{"formula": "Y3O3TeCl", "sg": "R3m", "xc": "r2SCAN+rVV10", "sliding energy barrier [meV/Å²]": 1.09, "sliding energy barrier (higher value if there are two interlayer gaps) [meV/Å²]": 1.09}